Within HSE06+SOC, CB electrons in CdGaON [Pca21] is found to have a Seebeck coefficient at 300 K (doping 1e+18 per cm³) of -282 μV/K, a Seebeck coefficient at 300 K (doping 1e+19 per cm³) of -113 μV/K and a Seebeck coefficient at 300 K (doping 1e+20 per cm³) of -31 μV/K.
Within HSE06+SOC, electrons in ScNbIr2Sb2 [Pmn21] is found to have a Seebeck coefficient at 300 K (doping 1e+18 per cm³) of -452 μV/K, a Seebeck coefficient at 300 K (doping 1e+19 per cm³) of -262 μV/K, a Seebeck coefficient at 300 K (doping 1e+20 per cm³) of -124 μV/K and a Seebeck coefficient at 300 K (doping 1e+21 per cm³) of -32 μV/K.